First-principles data

At the GGA-PBEsol level, NiCoSi₂ [P4/mmm] (using the RuCoSi₂ cell parameters) shows a mean distance to the closest neighbouring atom of 2.450 Å and a Ni-site bond length averaged over the 14 nearest neighbours of 2.630 Å.
According to GGA-PBEsol, WIr2Cu [P4/mmm] (on the lattice of WIr2Al) has a mean distance to the closest neighbouring atom of 2.643 Å and a Cu-site bond length averaged over the 12 nearest neighbours of 2.692 Å.
At the GGA-PBEsol level, rhombohedral KNbO3 [R3m] (-2.25% biaxial strain in the (0001) plane, other dimensions held) shows a mean distance to the closest neighbouring atom of 2.074 Å, a minimum first-shell distance around O of 1.906 Å and a distance from oxygen to the furthest atom in its first coordination sphere of 2.044 Å.
According to GGA-PBEsol, AuIn2 [Fm-3m] (+1.6% biaxial strain in the (001) plane, other dimensions held) has a mean distance to the closest neighbouring atom of 2.864 Å, a minimum first-shell distance around Au of 2.864 Å and a distance from gold to the furthest atom in its first coordination sphere of 2.864 Å.
According to GGA-PBEsol, CoAl [P213] (on the lattice of PtAl) has a mean distance to the closest neighbouring atom of 2.488 Å and a Co-site bond length averaged over the 7 nearest neighbours of 2.612 Å.
According to GGA-PBEsol, A-La₂O₃ ([112̄0] axis strained by +1%, remaining dimensions unchanged) has a mean distance to the closest neighbouring atom of 2.424 Å, a minimum first-shell distance around O of 2.357 Å and a distance from oxygen to the furthest atom in its first coordination sphere of 2.716 Å.
At the GGA-PBEsol level, In2AlP2Sb [I-4m2] (on the lattice of Ga2AlP2Sb) shows a mean distance to the closest neighbouring atom of 2.407 Å and an In-site bond length averaged over the 4 nearest neighbours of 2.542 Å.
According to GGA-PBEsol, SrMg₂As₂ [P3̄m1] (using the CaMg₂As₂ cell parameters) has a mean distance to the closest neighbouring atom of 2.720 Å and a Sr-site bond length averaged over the 6 nearest neighbours of 3.081 Å.
According to r²SCAN, cubic KTaO₃ (+2.4% biaxial strain in (001), no Poisson relaxation) has a mean distance to the closest neighbouring atom of 2.189 Å, a minimum first-shell distance around Ta of 1.998 Å and a distance from tantalum to the furthest atom in its first coordination sphere of 2.046 Å.
According to GGA-PBEsol, In2AlP2As [I-4m2] (on the lattice of In2GaP2As) has a mean distance to the closest neighbouring atom of 2.482 Å and an Al-site bond length averaged over the 4 nearest neighbours of 2.403 Å.
According to GGA-PBEsol, hexagonal ZnS ([0001] axis strained by -3%, remaining dimensions unchanged) has a mean distance to the closest neighbouring atom of 2.291 Å, a minimum first-shell distance around S of 2.291 Å and a distance from sulfur to the furthest atom in its first coordination sphere of 2.300 Å.
According to rev-vdW-DF2, C [R3̄m] (-3% biaxial strain in (0001), no Poisson relaxation) has a mean distance to the closest neighbouring atom of 1.380 Å, a minimum first-shell distance around C of 1.380 Å and a distance from carbon to the furthest atom in its first coordination sphere of 1.380 Å.
At the GGA-PBEsol level, L11 PtCu [R-3m] (+3% biaxial strain in the (0001) plane, other dimensions held) shows a mean distance to the closest neighbouring atom of 2.658 Å, a minimum first-shell distance around Cu of 2.658 Å and a distance from copper to the furthest atom in its first coordination sphere of 2.786 Å.
According to rev-vdW-DF2, Ge₂STe [R3m] (+1% biaxial strain in (0001), no Poisson relaxation) has a mean distance to the closest neighbouring atom of 2.710 Å, a minimum first-shell distance around Ge of 2.609 Å and a distance from germanium to the furthest atom in its first coordination sphere of 3.026 Å.
At the GGA-PBEsol level, antifluorite Na₂Se [Fm3̄m] (+1% biaxial strain in (111), no Poisson relaxation) shows a mean distance to the closest neighbouring atom of 2.938 Å, a minimum first-shell distance around Na of 2.938 Å and a distance from sodium to the furthest atom in its first coordination sphere of 2.956 Å.
At the GGA-PBEsol level, RuCuAl [I4mm] (using the NiCuAl cell parameters) shows a mean distance to the closest neighbouring atom of 2.453 Å and a Ru-site bond length averaged over the 14 nearest neighbours of 2.648 Å.
At the GGA-PBEsol level, TiWCuNi [F4̄3m] (using the TiWMoNi cell parameters) shows a mean distance to the closest neighbouring atom of 2.646 Å and a Cu-site bond length averaged over the 8 nearest neighbours of 2.646 Å.
According to GGA-PBEsol, Hg₂SeTe [R3m] (using the Cd₂SeTe cell parameters) has a mean distance to the closest neighbouring atom of 2.683 Å and a Hg-site bond length averaged over the 4 nearest neighbours of 2.727 Å.
At the GGA-PBEsol level, TiNi [Cmcm] (using the ZrNi cell parameters) shows a mean distance to the closest neighbouring atom of 2.605 Å and a Ti-site bond length averaged over the 7 nearest neighbours of 2.677 Å.
At the GGA-PBEsol level, ScInN₂ [P4̄m2] ([001] axis strained by +2.4%, remaining dimensions unchanged) shows a mean distance to the closest neighbouring atom of 2.123 Å, a minimum first-shell distance around N of 2.104 Å and a distance from nitrogen to the furthest atom in its first coordination sphere of 2.179 Å.
At the GGA-PBEsol level, Ti₂Cd [I4/mmm] (using the Ti₂Pd cell parameters) shows a mean distance to the closest neighbouring atom of 2.693 Å and a Cd-site bond length averaged over the 8 nearest neighbours of 2.759 Å.
At the GGA-PBEsol level, CaPd₂Si₂ [I4/mmm] (using the CaNi₂Si₂ cell parameters) shows a mean distance to the closest neighbouring atom of 2.428 Å and a Pd-site bond length averaged over the 4 nearest neighbours of 2.355 Å.
According to GGA-PBEsol, AlBN₂ [R3m] (+1.6% biaxial strain in (0001), no Poisson relaxation) has a mean distance to the closest neighbouring atom of 1.655 Å, a minimum first-shell distance around B of 1.521 Å and a distance from boron to the furthest atom in its first coordination sphere of 1.521 Å.
At the GGA-PBEsol level, zinc-blende GaP [F-43m] (-2.25% biaxial strain in the (001) plane, other dimensions held) shows a mean distance to the closest neighbouring atom of 2.318 Å, a minimum first-shell distance around Ga of 2.318 Å and a distance from gallium to the furthest atom in its first coordination sphere of 2.318 Å.
According to GGA-PBEsol, zinc-blende ZnSe [F4̄3m] (+2.4% biaxial strain in (001), no Poisson relaxation) has a mean distance to the closest neighbouring atom of 2.481 Å, a minimum first-shell distance around Se of 2.481 Å and a distance from selenium to the furthest atom in its first coordination sphere of 2.481 Å.
At the GGA-PBEsol level, PdTe2 [P-3m1] (+2.4% biaxial strain in the (0001) plane, other dimensions held) shows a mean distance to the closest neighbouring atom of 2.726 Å, a minimum first-shell distance around Te of 2.726 Å and a distance from tellurium to the furthest atom in its first coordination sphere of 2.726 Å.
At the GGA-PBEsol level, BP [F4̄3m] (using the BAs cell parameters) shows a mean distance to the closest neighbouring atom of 2.069 Å and a P-site bond length averaged over the 4 nearest neighbours of 2.069 Å.
According to GGA-PBEsol, Pt3In [Pm-3m] (on the lattice of Ag3In) has a mean distance to the closest neighbouring atom of 2.927 Å and a Pt-site bond length averaged over the 12 nearest neighbours of 2.927 Å.
At the GGA-PBEsol level, AlB2-type ScB₂ (under +3% shear between [112̄0] and [0001]) shows a mean distance to the closest neighbouring atom of 2.029 Å, a minimum first-shell distance around B of 1.805 Å and a distance from boron to the furthest atom in its first coordination sphere of 1.806 Å.
According to GGA-PBEsol, hexagonal close-packed Zn ([112̄0] axis strained by +3.6%, remaining dimensions unchanged) (remark: doubtful: the k-mesh, or the interpolation on it, may be too coarse) has a mean distance to the closest neighbouring atom of 2.661 Å, a minimum first-shell distance around Zn of 2.661 Å and a distance from zinc to the furthest atom in its first coordination sphere of 2.808 Å.
According to GGA-PBEsol, MoRuCo₂ [P4/mmm] (using the TaRuCo₂ cell parameters) has a mean distance to the closest neighbouring atom of 2.604 Å and a Mo-site bond length averaged over the 12 nearest neighbours of 2.607 Å.
At the GGA-PBEsol level, LuCd [Pm3̄m] (using the LuZn cell parameters) shows a mean distance to the closest neighbouring atom of 2.974 Å and a Cd-site bond length averaged over the 8 nearest neighbours of 2.974 Å.